r²SCAN+rVV10 run on (2×1)-reconstructed Si(100) surface with one Si–OH and one Si–H per dimer, all Si–OH on the same side of the row, surface Si atom (bonded to 3 Si, and to Cl of the adsorbate; 1.6 Å below the adsorbate-free surface's top heavy atom) beside reacted SiHCl3 (split into Cl2H2OSi (with OH from the slab, with no bond to the surface) and Cl (on Si)), at a coverage of 0.85/nm² (remark: other products may be lower) finished: shortest Si–Si bond length = 2.35 Å, max. Si-Si bond distance = 2.41 Å, silicon–chlorine bond distance to the adsorbate = 2.10 Å